Calculations on a perovskite cell of 8 CaTiO₃ units with co-substitution of 1 Ti by Al and 1 O by F (lowest-energy configuration found, zero stress, space group P1) with r²SCAN+rVV10 (remark: not checked against measurements) yield an average distance from Ca to its bonded neighbors of 2.463 Å, a shortest bond distance involving calcium of 2.306 Å, an effective coordination number of Ca of 7.8, a maximum deviation of calcium from its ideal crystallographic position of 0.28 Å, an average distance from Ti to its bonded neighbors of 1.947 Å and a shortest bond distance involving titanium of 1.808 Å. With r²SCAN+rVV10, we obtain for perovskite-type CaTiO₃ in which tin replaces 5 of the titanium atoms in 8 formula units (one SQS realization, zero-stress geometry, s.g. P1) (remark: not checked against measurements) an average distance from Ca to its bonded neighbors of 2.441 Å, a shortest bond distance involving calcium of 2.301 Å, an effective coordination number of Ca of 6.9, a maximum deviation of calcium from its ideal crystallographic position of 0.36 Å, an average distance from Ti to its bonded neighbors of 1.958 Å and a shortest bond distance involving titanium of 1.874 Å. With r²SCAN+rVV10, we obtain for the perovskite compound CaTiO₃ ((111) epilayer, 0% equibiaxial strain, Pnma) (remark: not checked against measurements; its symmetry isn't settled) an average distance from Ca to its bonded neighbors of 2.468 Å, a shortest bond distance involving calcium of 2.337 Å, an effective coordination number of Ca of 7.7, a maximum deviation of calcium from its ideal crystallographic position of 0.22 Å, an average distance from Ti to its bonded neighbors of 1.955 Å and a shortest bond distance involving titanium of 1.946 Å. With r²SCAN+rVV10, we obtain for perovskite CaTiO3 with 1 Y for Ca and 1 Al for Ti in 8 formula units (one quasi-random cell, stress-free, space group P1) (remark: not checked against measurements) an average distance from Ca to its bonded neighbors of 2.458 Å, a shortest bond distance involving calcium of 2.310 Å, an effective coordination number of Ca of 7.6, a maximum deviation of calcium from its ideal crystallographic position of 0.25 Å, an average distance from Y to its bonded neighbors of 2.386 Å and a shortest bond distance involving yttrium of 2.292 Å. With r²SCAN+rVV10, we obtain for the perovskite compound CaHfO₃ (Pnma, fully optimized at zero pressure) (remark: not checked against measurements) an average distance from Ca to its bonded neighbors of 2.443 Å, a shortest bond distance involving calcium of 2.317 Å, an effective coordination number of Ca of 6.4, a maximum deviation of calcium from its ideal crystallographic position of 0.30 Å, an average distance from Hf to its bonded neighbors of 2.079 Å and a shortest bond distance involving hafnium of 2.076 Å. With r²SCAN+rVV10, we obtain for the perovskite compound CaZrO₃ (Pnma, fully optimized at zero pressure) (remark: not checked against measurements) an average distance from Ca to its bonded neighbors of 2.438 Å, an effective coordination number of Ca of 6.3, an average distance from Zr to its bonded neighbors of 2.098 Å and an effective coordination number of Zr of 6. With r²SCAN+rVV10, we obtain for the perovskite compound CaSnO₃ (Pnma, fully optimized at zero pressure) (remark: not checked against measurements) an average distance from Ca to its bonded neighbors of 2.429 Å, a shortest bond distance involving calcium of 2.312 Å, an effective coordination number of Ca of 6.5, a maximum deviation of calcium from its ideal crystallographic position of 0.32 Å, an average distance from Sn to its bonded neighbors of 2.062 Å and a shortest bond distance involving tin of 2.060 Å. With r²SCAN+rVV10, we obtain for rock-salt MgO with 4 Ca for Mg in 16 formula units (one quasi-random cell, stress-free, space group P1) (remark: not checked against measurements) an average distance from Ca to its bonded neighbors of 2.265 Å, a shortest bond distance involving calcium of 2.178 Å, an effective coordination number of Ca of 5.9, a maximum deviation of calcium from its ideal crystallographic position of 0.04 Å, an average distance from Mg to its bonded neighbors of 2.143 Å and a shortest bond distance involving magnesium of 2.040 Å. With r²SCAN+rVV10, we obtain for α-PbO2-type TiO2 with 2 Ca for Ti and 2 O vacancies in 8 formula units (lowest-energy configuration found, zero stress, space group P1) (remark: not checked against measurements; the α-PbO2-type cell is probably only metastable; the α-PbO2-type cell is partly reconstructed; the α-PbO2-type cell's phonons weren't tested) an average distance from Ca to its bonded neighbors of 2.334 Å, an effective coordination number of Ca of 6.2, an average distance from Ti to its bonded neighbors of 1.896 Å and an effective coordination number of Ti of 4.8. With r²SCAN+rVV10, we obtain for Ruddlesden-Popper Ca2HfO4 (stress-free, space group Pbca) (remark: not checked against measurements) an average distance from Ca to its bonded neighbors of 2.355 Å, a shortest bond distance involving calcium of 2.243 Å, an effective coordination number of Ca of 5.2, a maximum deviation of calcium from its ideal crystallographic position of 0.36 Å, an average distance from Hf to its bonded neighbors of 2.085 Å and a shortest bond distance involving hafnium of 2.071 Å. With r²SCAN+rVV10, we obtain for layered perovskite Sr₃Ti₂O₇ (Ruddlesden-Popper type) with Ca occupying 2 of the Sr sites in every 2 formula units (lowest arrangement found, stress-free, space group Cc) (remark: not checked against measurements) an average distance from Ca to its bonded neighbors of 2.462 Å, a shortest bond distance involving calcium of 2.350 Å, an effective coordination number of Ca of 6.5, a maximum deviation of calcium from its ideal crystallographic position of 0.18 Å, an average distance from Sr to its bonded neighbors of 2.667 Å and a shortest bond distance involving strontium of 2.384 Å. Calculations on perovskite CaTiO3 with 1 Ta for Ti and 1 N for O in 8 formula units (lowest arrangement found, stress-free, space group P1) with r²SCAN+rVV10 (remark: not checked against measurements) yield an average distance from Ca to its bonded neighbors of 2.466 Å, a shortest bond distance involving calcium of 2.318 Å, an effective coordination number of Ca of 7.6, a maximum deviation of calcium from its ideal crystallographic position of 0.29 Å, an average distance from Ti to its bonded neighbors of 1.957 Å and a shortest bond distance involving titanium of 1.896 Å. With r²SCAN+rVV10, we obtain for RP Ca₃Ti₂O₇ (stress-free, space group Cmc21) (remark: not checked against measurements) an average distance from Ca to its bonded neighbors of 2.419 Å, a shortest bond distance involving calcium of 2.272 Å, an effective coordination number of Ca of 6.6, a maximum deviation of calcium from its ideal crystallographic position of 0.25 Å, an average distance from Ti to its bonded neighbors of 1.951 Å and a shortest bond distance involving titanium of 1.921 Å. Calculations on perovskite CaTiO3 with 1 Ge for Ti in 8 formula units (stress-free, space group P-1) with r²SCAN+rVV10 (remark: not checked against measurements) yield an average distance from Ca to its bonded neighbors of 2.464 Å, a shortest bond distance involving calcium of 2.322 Å, an effective coordination number of Ca of 7.8, a maximum deviation of calcium from its ideal crystallographic position of 0.24 Å, an average distance from Ti to its bonded neighbors of 1.951 Å and a shortest bond distance involving titanium of 1.936 Å. Calculations on perovskite BaTiO3 with 2 Ca for Ba in 8 formula units (one quasi-random cell, stress-free, space group P4mm) with r²SCAN+rVV10 (remark: not checked against measurements) yield an average distance from Ca to its bonded neighbors of 2.601 Å, a shortest bond distance involving calcium of 2.476 Å, an effective coordination number of Ca of 8.6, a maximum deviation of calcium from its ideal crystallographic position of 0.42 Å, an average distance from Ba to its bonded neighbors of 2.819 Å and a shortest bond distance involving barium of 2.764 Å. Calculations on perovskite-type CaTiO₃ in which hafnium replaces 3 of the titanium atoms in 8 formula units (one SQS realization, zero-stress geometry, s.g. P1) with r²SCAN+rVV10 (remark: not checked against measurements) yield an average distance from Ca to its bonded neighbors of 2.453 Å, a shortest bond distance involving calcium of 2.299 Å, an effective coordination number of Ca of 7.1, a maximum deviation of calcium from its ideal crystallographic position of 0.34 Å, an average distance from Hf to its bonded neighbors of 2.060 Å and a shortest bond distance involving hafnium of 2.038 Å.